Calculated properties

Lu-doped wurtzite GaN with Lu on 33.3% of cation sites, single-domain (0001) epitaxial film, -1% biaxial strain, alloy modeled by one Ga₃₂Lu₁₆N₄₈ SQS by r2SCAN+rVV10 (remark: not checked against measurements) -> elastic constant C11 268 GPa, elastic constant C12 141 GPa, elastic constant C13 125 GPa, elastic constant C33 244 GPa, elastic constant C44 65 GPa
gas-phase reaction Ru(C2H5)Cp(CO)2 + Si(NH2)4 → Ru(NHSi(NH2)3)(C2H5)(CO)2 + CpH, second reactant: a molecular model of an amino group; surface modeled: silicon nitride by transition-state theory with Eckart tunneling on ωB97M-V//ωB97X-D3(BJ) (remark: not checked against measurements; another of the model's groups binds in the highest saddle, which may lie too low) -> log₁₀ of the second-order rate constant (cm³ molecule⁻¹ s⁻¹) in the infinite-pressure limit at 100 °C -31.1, log₁₀ of the second-order rate constant (cm³ molecule⁻¹ s⁻¹) in the infinite-pressure limit at 200 °C -28.0, log₁₀ of the second-order rate constant (cm³ molecule⁻¹ s⁻¹) in the infinite-pressure limit at 300 °C -25.9, log₁₀ of the second-order rate constant (cm³ molecule⁻¹ s⁻¹) in the infinite-pressure limit at 400 °C -24.5
amorphous 1:3:2 indium-gallium-zinc oxide, O atom (of a hydroxyl; neighbours Ga at 1.84 Å (which has 4 O), In at 2.17 Å (6 O); H at 0.997 Å; 1.0 Å from the defect) at interstitial H (charge +1; as a hydroxyl; nearest metals Zn at 2.4 Å, Ga at 2.4 Å, In at 2.7 Å, Zn at 3.1 Å and In at 3.1 Å) by r2SCAN with a full core hole (remark: such values missed their lab check; a learned potential made the glass) -> oxygen K-edge absorption threshold shift ΔE relative to the same atom in the absence of the defect 1.74 eV, O K-edge XAS centroid shift vs. the same atom in the defect-free structure 1.05 eV
gaseous MoO(OMe)2, name: dimethoxooxomolybdenum by ωB97M-V//ωB97X-D3(BJ) (remark: a ground state's spin is unsure) -> ground-state multiplicity 1
CH₃I on the Si-terminated (101̄2) surface of NbSi₂ by detailed balance with unit sticking on optB88-vdW//rev-vdW-DF2 (remark: the same calculation in rev-vdW-DF2 missed its lab check on binding energies) -> log10 of the desorption rate constant in s⁻¹ at 200 °C 8.5, log10 of the desorption rate constant in s⁻¹ at 300 °C 9.6, log10 of the desorption rate constant in s⁻¹ at 400 °C 10.3
AlNi (#221), randomly distributed Ni vacancies, c = 11.8/100 per lattice site, or 24% relative to Ni sites only by DFT (PBEsol) -> shortest Ni–Ni distance 2.70 Å, closest Ni···Al contact 2.38 Å, shortest Al–Al distance 2.67 Å
tetragonal (P42/nmc) HfO2 with In on 12.5% of the cation sites and Ta on 12.5% of the cation sites, stress-free, one quasi-random Hf24In4Ta4O64 cell by HSE06 on r2SCAN+rVV10 geometries (remark: the same calculation in r2SCAN+rVV10 missed its lab check; the tetragonal cell is distorted, and is tetragonal only on average) -> energy relative to the polar orthorhombic Pca2_1 phase 49.6 meV per formula unit
crystalline Si₃Ge (P-4m2) with 7.5×10²⁰ cm⁻³ of As impurities at 6.25% Ge-site occupancy, ordered alloy phase, periodic dopants in the neutral charge state, undoped r2SCAN lattice vectors, spin-orbit effects omitted by LAK on r2SCAN geometries (remark: not checked against measurements) -> energy of the conduction valley at 0.33 of the way from Γ to Z relative to the band edge (undoped host) 0.156 eV, change on doping in the energy of the conduction valley at 0.33 of the way from Γ to Z relative to the band edge 0.048 eV
Cu_Al at the Σ3 (111)[11̄0] STGB in CsCl-type RhAl, most favorable segregation site, 1 solute per 0.61 nm² by DFT (r2SCAN) -> d_min(Cu-Al) at the Cu solute 2.25 Å, d_min(Cu-Rh) at the Cu solute 2.53 Å, Voronoi atomic volume of segregated Cu 13.7 Å3
the gas-phase reaction SiMe4 + NH3 → SiMe3(NH2) + CH4 by r2SCAN-D4//PBE0-D3(BJ) -> molar enthalpy of reaction, Δ_rH_m, at 298 K -57.2 kJ mol⁻¹
Al_6 cluster on the clean W-terminated WC(0001) surface, minimum-energy piled-up or vertical arrangement by r2SCAN+rVV10 (remark: the heaped form may be barely stable, or a saddle) -> shortest Al-Al distance in the cluster 2.57 Å, shortest distance to a surface W atom 2.57 Å, total Hirshfeld spin moment of the cluster 0.0 Bohr magnetons, cluster–support adhesion energy, E_adh (gas-phase cluster fixed in the adsorbed geometry as reference, positive for binding) 12.15 eV
AlTiN₂ (#141), interstitial Pt atom, chemically ordered alloy by DFT (r2SCAN) -> Bader charge on Pt -0.71 e, local magnetic moment on Pt 0.0 Bohr magnetons, Ω_rel 29.0 Å3, d_min(Pt-N) 1.95 Å, d_min(Pt-Al) 2.19 Å, d_min(Pt-Ti) 2.42 Å
Ru(MeCp)2 adsorbed on Ru(0001) by detailed balance with unit sticking on rev-vdW-DF2 (remark: this method missed its lab check on binding energies) -> log10 of the desorption rate constant in s⁻¹ at 200 °C 3.5, log10 of the desorption rate constant in s⁻¹ at 300 °C 5.9, log10 of the desorption rate constant in s⁻¹ at 400 °C 7.5
CrB-type ScSi, (001) single crystal, in-plane transport perpendicular to [100], fully diffuse surface scattering (p = 0) by r2SCAN + a Boltzmann size-effect model (remark: not checked against measurements; its bulk resistivity comes from a calculation that missed its lab check) -> resistivity of a 5 nm wide square wire at 295 K 113 uOhm cm, resistivity of a 10 nm wide square wire at 295 K 69.0 uOhm cm, resistivity of a 20 nm wide square wire at 295 K 47.9 uOhm cm
unsupported 16-cation-layer (101) slab cleaved from ferroelectric o-Hf₀.₅Zr₀.₅O₂ (Pca21), polar axis along c, alternating Hf and Zr planes, clean surfaces by r2SCAN+rVV10 (remark: not checked against measurements; it may have no barrier to the lower form; only metastable) -> mean d(M–O_2c) at the P⁺ surface 2.00 Å, average net atomic charge (Bader) of oxygen with 2 cation neighbors at the polarization's positive face -1.25 e, mean d(M–O_3c) at the P⁺ surface 2.14 Å, average net atomic charge (Bader) of oxygen with 3 cation neighbors at the polarization's positive face -1.32 e
aqueous [Ni(C₂H₅O₇P₂)(H₂O)₄]⁻ ion, octahedral, triplet, ligand bound by 2 phosphoryl O, protonated at alcohol O and phosphoryl O; ligand, in any protonation state: 1-hydroxyethane-1,1-diphosphonate by B3LYP-D4/C-PCM with no outer waters -> maximum harmonic vibrational wavenumber 3829 cm^-1
Sc,Ta-codoped polar orthorhombic Hf₀.₅Zr₀.₅O₂ (Pca2₁) with 12.5% Sc and 12.5% Ta on the cation sites, σ = 0, Hf₁₂Zr₁₂Sc₄Ta₄O₆₄ SQS (one configuration), homogeneous P reversal through P4_2/nmc by DFT (PBEsol) (remark: the same calculation in r2SCAN+rVV10 missed its lab check; real films switch at far lower fields) -> intrinsic coercive field for forward switching, from the steepest slope of the energy path 14.2 MV/cm, intrinsic switching field from the maximum slope of the energy path, backward 17.6 MV/cm
hydroxylated α-Al2O3(0001), with 15.3 bridging OH per nm², reaction O-H* + O-ZrCl3* → (O)2ZrCl2* + HCl (later ligand exchange; following O-H* + ZrCl4 → O-ZrCl3* + HCl; the grafted Zr is bonded to one O and two OH of the surface), 1.37 nm² cell by ωB97M-V//r2SCAN+rVV10 (remark: not checked against measurements; other bonds change too) -> ΔE to the non-interacting products (reaction energy) 2.04 eV, ΔEr to the adsorbed product state, prior to desorption 1.38 eV, E_des of the gaseous product 0.66 eV
free-standing (111) slab of nonpolar orthorhombic (Pbcn) ZrO₂ with 5 cation layers, hkl for a 5.0 × 5.6 × 5.2 Å cell, adsorbate-free, in-plane cell optimized, areas quoted as cleaved by r2SCAN on r2SCAN+rVV10 geometries (remark: not checked against measurements; the Pbcn crystal isn't quite a minimum; the film left that phase as it relaxed, and what it became depends on the search) -> surface excess energy per unit area relative to the parent crystal, averaged over both sides 0.727 J/m², relative energy ΔE referenced to monoclinic P21/c bulk 344.6 meV per cation, magnitude of the vacuum potential step across the slab 0.00 eV
amorphous In-Ga-O with In:Ga = 3:1, O atom (bonded to 4 In; 3.44 Å from the defect) at an O vacancy holding one H (charge +1; as H on metal; the missing O was bonded to 3 In; nearest metals In at 2.0 Å, In at 2.1 Å, In at 2.2 Å, In at 3.7 Å and In at 3.7 Å) by DFT (r2SCAN) (remark: not checked against measurements; a learned potential made the glass; without the cell's charged background, about 0.2 eV higher per unit of positive charge; with the core hole its sign may differ) -> O 1s binding energy shift in the initial-state approximation, relative to the O mean in the pristine film 0.28 eV, initial-state O 1s core-level binding energy shift relative to the same atom in the defect-free structure 0.13 eV
pristine TiN(100), ordered monolayer of the carboxylic acid C13H10O2 (R-COOH → RCOO* + ½ H2, R = biphenyl-4-yl) by optB88-vdW on rev-vdW-DF2 geometries (remark: not checked against measurements; a small difference, which magnifies errors) -> ΔE per added molecule (3.20 → 3.74 molecules/nm², ΔE < 0 favorable) -3.6 eV, ΔE per added molecule (3.74 → 4.48 molecules/nm², ΔE < 0 favorable) -4.0 eV
Pd₂Si (#189), missing Pd atom, Pd site, Wyckoff position 3f by RPBE + defect scattering theory (remark: not checked against measurements; the crystal distorts easily, so it may depend on the cell; may depend on the cell's size) -> direction-averaged residual resistivity per atomic percent in the dilute limit 12.9 μΩ cm per at.%
Y-doped rutile TiO₂ with 1 Y replacing Ti and 1 interstitial H per 8 formula units, lowest-energy configuration found, relaxed to zero stress, space group P1, ideal rutile axes with a ≤ b, single domain at 0 K and constant strain by DFT (PBEsol) (remark: the same calculation in r2SCAN+rVV10 missed its lab check; the cell is polar, so this may be a frozen ferroelectric's response; undoped rutile TiO2 comes out much too soft) -> large-signal permittivity along c over ±1 MV/cm 76.7, induced polarization at 1 MV/cm in the stiffer direction along the c axis 6.49 μC cm⁻², stored energy per unit volume at 1 MV/cm applied along c in the stiffer sense 3.20 J/cm³, P(1 MV/cm) − P(0) along c in the softer sense 6.91 μC cm⁻², capacitive energy density at a c-axis field of 1 MV/cm (dielectrically softer polarity) 3.48 J/cm³
diamond cubic Si, C-C pair (Cᵢ–C_Si), charge -1, spin 1/2, about C2v symmetry, nucleus: Si with 1 C at 1.85 Å and 3 Si at 2.34 to 2.43 Å, 2.77 Å from the atom with the most spin, mean of 2 alike by r2SCAN on HSE06 geometries -> N↑ − N↓ in the atom's Voronoi cell 0.041 electrons